Simulation summary

GaN, Mg_Ga-Sn_Ga, charge 0, atom: N with 2 Ga at 1.93 Å, 1 Sn at 2.01 Å and 1 Mg at 2.06 Å, 2.0 Å from the defect by HSE06 ΔSCF on r²SCAN geometries (remark: such values missed their lab check) -> change in nitrogen 1s binding energy from its perfect-crystal value -0.17 eV
Ta4N3 (I4/mmm, tetragonal), Be_i defect, vacancy-ordered rock-salt structure by optB86b-vdW on r²SCAN geometries (remark: not checked against measurements) -> heat of solution of Be from bulk beryllium 1.27 eV
GaP, Zn_Ga-Zn_Ga, charge -1, spin 1/2, about C2v symmetry, nucleus: Ga with 4 P at 2.34 to 2.37 Å, 4.5 Å from the atom with the most spin, mean of 4 alike by r²SCAN on HSE06 geometries (remark: probably depends on the cell's size) -> site spin magnetisation (Voronoi-cell integration) -0.001 electrons
SiMe4 adsorbed on chlorinated rutile TiO2(110), with 2.6 terminal Cl and 2.6 bridging Cl per nm², coverage 0.87 per nm², reacted: split into SiC2H6 (on Cl and O) and C2H6 (unbound), 2 Si-C bonds opened and 1 C-C bond formed by ωB97M-V//r²SCAN+rVV10 (remark: not checked against measurements; depends on the slab's thickness; other products may be lower) -> E_ads for reactive adsorption from the gas phase (negative if exothermic) -0.50 eV